formula  space group  case  theory  remark  result
tetragonal FeCr3S4  I-42m  at the lattice parameters of Cu3FeS4  GGA-PBEsol  doubtful  average nearest-neighbor distance ⟨dNN⟩ 2.177 Å; mean distance between the chromium site and the 4 closest atoms 2.244 Å
GaAl4N2As3  I-4m2  -  GGA-PBEsol  -  elastic stiffness c33 135.4 GPa; elastic stiffness c44 57.18 GPa; Poisson's ratio (Voigt–Reuss–Hill average) 0.287; Vickers hardness predicted by an empirical model 7.701 GPa; polycrystalline longitudinal sound velocity 6.405 km/s; shear sound speed (polycrystalline) 3.500 km/s